Calculated properties

demicheleite-(Br) (BiSBr), ε_[010] = +1.5%, uniaxial by LDA -> orientationally averaged effective hole mass (harmonic average) 0.617 mₑ, strain-induced change in total energy 0.854 meV atom⁻¹, axial stress under uniaxial loading (tensile positive) 0.695 GPa
Ge5SnN8 in Pm, No. 6, under biaxial strain of +0.5% in the (100) plane by PBEsol (remark: doubtful) -> orientationally averaged effective hole mass (harmonic average) 8.001 mₑ
Sn2HfSr3O9 in P4/mmm, No. 123, keeping the Sr3HfTi2O9 lattice by PBEsol -> orientationally averaged effective hole mass (harmonic average) 1.279 mₑ
In2SbCl, sheet by RPBE (remark: doubtful) -> orientationally averaged effective hole mass (harmonic average) 2.437 mₑ
Mn2Ca3O7 in Cmc21, No. 36, ε_[001] = -1.5%, uniaxial by r2SCAN (remark: doubtful) -> orientationally averaged effective hole mass (harmonic average) 2.570 mₑ
InS, 2D sheet, biaxial strain ε_∥ = -1% by PBE -> orientationally averaged effective hole mass (harmonic average) 0.601 mₑ
Cd5S4Se in R3m, No. 160, under biaxial strain of +1.6% in the (10-10) plane by PBE+D3 -> orientationally averaged effective hole mass (harmonic average) 0.315 mₑ
CdH2O2 in P-3m1, No. 164, under uniaxial strain of +4.5% in the [11-20] direction, other dimensions fixed by r²SCAN+rVV10 -> orientationally averaged effective hole mass (harmonic average) 1.184 mₑ, strain-induced change in total energy 6.370 meV atom⁻¹, axial stress under uniaxial loading (tensile positive) 5.091 GPa
WSe2, sheet by GFN1-xTB (tight binding) -> orientationally averaged effective hole mass (harmonic average) 0.810 mₑ, average in-plane Young's modulus of the sheet 106.7 N/m
TiHfO4 in P21/m, No. 11, P = 3 GPa by GLLB-SC -> orientationally averaged effective hole mass (harmonic average) 1.761 mₑ
K2LuAuI6 in Fm-3m by PBEsol -> orientationally averaged effective hole mass (harmonic average) 0.414 mₑ
W5S6Se4 in Cm, No. 8, under biaxial strain of -0.8% in the (001) plane by PBE+D3(BJ) -> orientationally averaged effective hole mass (harmonic average) 0.708 mₑ, strain-induced change in total energy 1.144 meV atom⁻¹, average in-plane stress (σ_xx + σ_yy)/2 (tensile > 0) -1.184 GPa
Al2ScYO6 in P-3m1, No. 164, under biaxial strain of +0.5% in the (10-10) plane by PBE -> orientationally averaged effective hole mass (harmonic average) 1.208 mₑ, strain-induced change in total energy 0.433 meV atom⁻¹, average in-plane stress (σ_xx + σ_yy)/2 (tensile > 0) 1.438 GPa
Sn2CdMgO6 in R3, No. 146, P = 10 GPa by LDA (remark: doubtful) -> orientationally averaged effective hole mass (harmonic average) 1.970 mₑ
ScInO3 in R32 by PBEsol (remark: doubtful) -> orientationally averaged effective hole mass (harmonic average) 1.375 mₑ
InGaS2 in P-6m2 by PBE+D4 -> orientationally averaged effective hole mass (harmonic average) 0.295 mₑ
MoW3Se8 in Pmm2, No. 25, P = 3 GPa by PBEsol -> orientationally averaged effective hole mass (harmonic average) 0.755 mₑ
NbVAg2O6 in Fm-3m, No. 225 by r2SCAN -> orientationally averaged effective hole mass (harmonic average) 1.576 mₑ
InB5N3P3 in Amm2, No. 38 by r²SCAN+D3(BJ) -> orientationally averaged effective hole mass (harmonic average) 0.188 mₑ
Zn6MgSe7 in R3m, No. 160, under biaxial strain of +0.8% in the (0001) plane by PBE -> orientationally averaged effective hole mass (harmonic average) 0.268 mₑ, strain-induced change in total energy 0.913 meV atom⁻¹, average in-plane stress (σ_xx + σ_yy)/2 (tensile > 0) 0.875 GPa
Al2Ga2ScN5 in R3m, No. 160 by SCAN -> orientationally averaged effective hole mass (harmonic average) 0.688 mₑ
willemite-II Si3N4 in I-43d, +1% biaxial strain in the (001) plane by PBEsol (remark: doubtful) -> orientationally averaged effective hole mass (harmonic average) 1.336 mₑ
MoHfNa2O6 in R3, No. 146 by LDA (VWN) (remark: doubtful) -> orientationally averaged effective hole mass (harmonic average) 4.319 mₑ
K2ZrO3 in Pnma, +6.75% shear strain between [001] and [010] by GLLB-SC -> orientationally averaged effective hole mass (harmonic average) 2.657 mₑ
GaInSeTe in Ima2, No. 46 by LDA -> orientationally averaged effective hole mass (harmonic average) 0.304 mₑ
LaKSiS4 in P21/m, No. 11, ε_[100] = -1.5%, uniaxial by PBEsol (remark: doubtful) -> orientationally averaged effective hole mass (harmonic average) 0.626 mₑ
Zr2SnBaO6 in I-42m, No. 121 by PBEsol (remark: doubtful) -> orientationally averaged effective hole mass (harmonic average) 1.104 mₑ
Li3PS4 in I-42m, No. 121, (110) biaxial strain, ε_∥ = +1.5%, ε_⊥ = 0 by PBE (remark: doubtful) -> orientationally averaged effective hole mass (harmonic average) 1.546 mₑ
AlNbO4 in P-4m2 by r2SCAN -> orientationally averaged effective hole mass (harmonic average) 1.073 mₑ
cubic SrTiO3 in Pm-3m, +2% uniaxial strain along [001] by vdW-DF (remark: doubtful) -> orientationally averaged effective hole mass (harmonic average) 1.259 mₑ
In6AlP5As2 in R3m, +1.5% biaxial strain in the (0001) plane by LAK -> orientationally averaged effective hole mass (harmonic average) 0.244 mₑ
TiMg2SiO6 in Cm, No. 8 by r2SCAN (remark: doubtful) -> orientationally averaged effective hole mass (harmonic average) 3.832 mₑ